Simulation summary

r2SCAN+rVV10 gives Mo5N6 (P6322) a net spin moment of 0.00 Bohr magnetons per atom.
r2SCAN+rVV10 gives BaGe₂NbN₅ (P2₁2₁2₁) a net spin moment of 0.00 Bohr magnetons per atom.
hybrid DFT (HSE06) predicts that Cu₂FeF₆ (C2/c) has a net spin moment of 0.00 Bohr magnetons per atom.
r2SCAN+rVV10 predicts that AgBiTeSe (R3m) has a net spin moment of 0.00 Bohr magnetons per atom.
DFT (r2SCAN) predicts that CdBe₂O₃ (C2/c) has a net spin moment of 0.00 Bohr magnetons per atom.
r2SCAN+rVV10 gives Sn₂GeAs₄ (I-42m) a net spin moment of 0.00 Bohr magnetons per atom.
DFT (r2SCAN) gives CaCrN2 (Fdd2) a net spin moment of 0.50 Bohr magnetons per atom.
r2SCAN+rVV10 predicts that BNO4 (P212121) has a net spin moment of 0.00 Bohr magnetons per atom.